Simulation summary

| crystal | space group | method | ħω_p (intraband, unscreened) [eV] | lowest bare plasma energy over all polarisations [eV] | lowest plasmon frequency [eV] | onset of interband transitions [eV] | width of the transparent window on the high-energy side of the plasmon [eV] | solar absorptance of an opaque sample [%] |
|---|---|---|---|---|---|---|---|---|
| BaRuZnGa2 | P4/mmm, tetragonal | r2SCAN | 3.28 | 3.14 | 0.86 | 0.88 | 0.02 | 61 |